{"formula": "cubic potassium aluminate", "xc": "an optimally tuned hybrid", "computed electronic band gap [eV]": 6.5}
{"formula": "YSc₂N₃", "sg": "P3̄m1, no. 164", "xc": "DFT-HSE06", "computed electronic band gap [eV]": 0.9}
{"formula": "orthoferrite SmFeO₃", "sg": "Pnma, no. 62", "xc": "r²SCAN+U", "remark": "4f levels left out", "computed electronic band gap [eV]": 2.7, "observed": "optical gap 2.06 eV"}
{"formula": "LuInO₃", "sg": "R3̄, no. 148", "xc": "DD-RSH-CAM with spin-orbit coupling", "computed electronic band gap [eV]": 5.6}
{"formula": "PaCF", "sg": "C2/m, no. 12", "xc": "DFT-HSE06", "computed electronic band gap [eV]": 0.0}
{"formula": "KZn₄Sb₃O₁₂", "sg": "R3, no. 146", "xc": "DFT-r2SCAN", "computed electronic band gap [eV]": 2.5}
{"formula": "Cu₂Ga₂Se₃S", "sg": "C2, no. 5", "xc": "DFT-HSE06", "computed electronic band gap [eV]": 1.6, "observed": "CuGaS0.5Se1.5 (alloy, I-42d): optical gap 1.67 eV (absorption)"}
{"formula": "scheelite-type BaMoO4", "sg": "I41/a", "xc": "DFT-HSE06", "computed electronic band gap [eV]": 5.6, "observed": "optical gap 4.5 eV (scheelite, powder, ball-milled 5 h at 500 rpm, crystallite size 24 nm, UV-Vis absorption)"}